Simulation summary

Calculations on a complex of magnesium replacing aluminum and silicon replacing aluminum in wurtzite AlN in P6_3mc, no. 186 (charge +1, spin 1/2, about C1 symmetry, nucleus: N with 4 Al at 1.89 to 1.90 Å, 2.91 Å from the atom with the most spin) with r2SCAN on HSE06 geometries (remark: in a test radical the isotropic part was over 25% off the all-electron value) yield an isotropic ¹⁴N hyperfine coupling a of 3.69 MHz and an axial ¹⁴N hyperfine coupling b (A∥ = a + 2b) of 3.50 MHz.